- amorphous In-Ga oxide (In:Ga = 1:1), In atom (bonded to 5 O at 2.05 to 2.16 Å), defect-free, quenched sample 8: HSE06 on r²SCAN geometries (remark: such values missed their lab check, which had only other elements; a learned potential made the glass) QCC C_Q for In-115 280 MHz
- a-InGaZnO (In:Ga:Zn = 2:1:3), In atom (bonded to 5 O at 2.05 to 2.26 Å), quenched, defect-free, sample ID 6: HSE06 on r²SCAN geometries (remark: such values missed their lab check, which had only other elements; a learned potential made the glass) QCC C_Q for In-115 -391 MHz
- amorphous In-Ga-Zn oxide (In:Ga:Zn = 4:1:1), In atom (with a share of the trapped electrons; neighbours O at 2.10, 2.12, 2.21 and 2.25 Å; H at 2.35 Å; nearest metal In at 2.99 Å; 1.93 Å from the defect) at an O vacancy with one H 2.5 Å away (charge -1; as H on metal; the missing O was bonded to 4 In; the metals nearest to the vacant site are In at 1.9 Å, In at 2.0 Å, In at 2.0 Å, In at 2.4 Å and In at 3.7 Å): r²SCAN (remark: such values missed their lab check, which had only other elements; a learned potential made the glass; the structure isn't a minimum in HSE06; it may ionize in a larger cell; metals trap two of the electrons, and in HSE06 such forms are almost never as stable as charge +1; includes a lasting rearrangement of the glass) QCC C_Q for In-115 -211 MHz, electric-field-gradient (EFG) asymmetry η 0.52
- amorphous In-Zn oxide (In:Zn = 2:1), In atom (bonded to 5 O; 2.87 Å from the defect) at interstitial H (charge +1; as a hydroxyl; nearest metals Zn at 2.4 Å, Zn at 2.6 Å, In at 2.7 Å, In at 2.9 Å and In at 2.9 Å): LAK on r²SCAN geometries (remark: such values missed their lab check, which had only other elements; a learned potential made the glass) QCC C_Q for In-115 -101 MHz
- low-density amorphous InGaZnO4 (5.53 g/cm³), In atom (neighbours O at 2.07, 2.09, 2.14 and 2.27 Å; H at 1.98 Å; nearest metal Zn at 3.17 Å; 1.98 Å from the defect) at an O vacancy with one H 2.6 Å away (charge -1; as H on metal; the missing O was bonded to 2 In and 1 Zn; the metals nearest to the vacant site are In at 1.5 Å, In at 1.9 Å, Zn at 3.3 Å, Zn at 3.4 Å and Zn at 3.5 Å): r²SCAN (remark: such values missed their lab check, which had only other elements; a learned potential made the glass; the structure isn't a minimum in HSE06; metals trap two of the electrons, and in HSE06 such forms are almost never as stable as charge +1) QCC C_Q for In-115 -248 MHz, electric-field-gradient (EFG) asymmetry η 0.41
- a-InGaZnO (In:Ga:Zn = 10:1:1), In atom (bonded to 5 O at 2.13 to 2.30 Å), quenched, defect-free, sample ID 6: HSE06 on r²SCAN geometries (remark: such values missed their lab check, which had only other elements; a learned potential made the glass) QCC C_Q for In-115 201 MHz
- amorphous InGaO_x (In/Ga = 2/1), In atom (bonded to 6 O at 2.12 to 2.36 Å), quenched, defect-free, sample ID 4: HSE06 on r²SCAN geometries (remark: such values missed their lab check, which had only other elements; a learned potential made the glass) QCC C_Q for In-115 -173 MHz
- a-InGaZnO (In:Ga:Zn = 3:1:1), In atom (bonded to 5 O; to 6 O without the defect; 2.94 Å from the defect) at an O vacancy holding two H (charge +2; as one H on metal and a hydroxyl; the missing O was bonded to 2 In and 1 Ga; nearest metals Ga at 1.7 Å, In at 2.3 Å, In at 2.9 Å, In at 3.3 Å and Zn at 3.4 Å): HSE06 on r²SCAN geometries (remark: such values missed their lab check, which had only other elements; a learned potential made the glass; includes a lasting rearrangement of the glass; the sign means little, as η is near 1) QCC C_Q for In-115 194 MHz
- a-InGaZnO (In:Ga:Zn = 3:2:1), In atom (neighbours O at 1.98, 2.09, 2.12, 2.20 and 2.29 Å; nearest metal Ga at 2.93 Å; 2.26 Å from the defect) at an O vacancy (charge +2; the missing O was bonded to 1 In, 2 Ga and 1 Zn; nearest metals In at 2.3 Å, Zn at 2.4 Å, Ga at 2.6 Å, Ga at 2.7 Å and Ga at 3.1 Å): r²SCAN (remark: such values missed their lab check, which had only other elements; a learned potential made the glass) QCC C_Q for In-115 307 MHz, electric-field-gradient (EFG) asymmetry η 0.58
- amorphous-phase In2O3, In atom (bonded to 6 O; 3.28 Å from the defect) at an O vacancy holding two H (charge +2; as one H on metal and a hydroxyl; the missing O was bonded to 4 In; nearest metals In at 2.1 Å, In at 2.1 Å, In at 2.4 Å, In at 2.6 Å and In at 3.5 Å): HSE06 on r²SCAN geometries (remark: such values missed their lab check, which had only other elements; a learned potential made the glass) QCC C_Q for In-115 -146 MHz
- amorphous In-Ga-Zn oxide (In:Ga:Zn = 1:3:6), In atom (bonded to 5 O at 2.08 to 2.28 Å), defect-free, quenched sample 8: r²SCAN (remark: such values missed their lab check, which had only other elements; a learned potential made the glass) QCC C_Q for In-115 100 MHz, electric-field-gradient (EFG) asymmetry η 0.71
- a-InGaZnO (In:Ga:Zn = 3:1:2), In atom (bonded to 6 O; 3.81 Å from the defect) at an O vacancy holding one H (charge -1; as H on metal; the missing O was bonded to 1 In and 2 Zn; nearest metals Zn at 1.8 Å, Zn at 2.0 Å, In at 2.1 Å, In at 3.3 Å and Ga at 3.4 Å): LAK on r²SCAN geometries (remark: such values missed their lab check, which had only other elements; a learned potential made the glass; it may ionize in a larger cell; metals trap two of the electrons, and in HSE06 such forms are almost never as stable as charge +1) QCC C_Q for In-115 318 MHz
- amorphous InZnO_x (In/Zn = 1/1), In atom (bonded to 6 O; 3.54 Å from the defect) at interstitial H (charge -1; as H on metal; nearest metals Zn at 1.7 Å, Zn at 1.8 Å, Zn at 2.8 Å, Zn at 3.1 Å and In at 3.5 Å): HSE06 on r²SCAN geometries (remark: such values missed their lab check, which had only other elements; a learned potential made the glass; usually not the lowest form at this charge) QCC C_Q for In-115 -133 MHz
- amorphous InZnO_x (In/Zn = 5/1), In atom (bonded to 5 O; 3.45 Å from the defect) at interstitial H (charge -1; as H on metal; nearest metals Zn at 1.7 Å, In at 2.2 Å, In at 2.4 Å, Zn at 3.1 Å and In at 3.1 Å): HSE06 on r²SCAN geometries (remark: such values missed their lab check, which had only other elements; a learned potential made the glass; usually not the lowest form at this charge; includes a lasting rearrangement of the glass) QCC C_Q for In-115 198 MHz
- amorphous In-Ga oxide (In:Ga = 1:2), In atom (bonded to 5 O at 2.06 to 2.16 Å), defect-free, quenched sample 8: HSE06 on r²SCAN geometries (remark: such values missed their lab check, which had only other elements; a learned potential made the glass) QCC C_Q for In-115 143 MHz
- amorphous In-Ga-Zn oxide (In:Ga:Zn = 1:2:1), In atom (bonded to 6 O; 3.00 Å from the defect) at interstitial H (charge +1; as a hydroxyl; nearest metals Ga at 2.5 Å, Ga at 2.5 Å, Zn at 2.9 Å, In at 3.0 Å and In at 3.9 Å): HSE06 on r²SCAN geometries (remark: such values missed their lab check, which had only other elements; a learned potential made the glass) QCC C_Q for In-115 229 MHz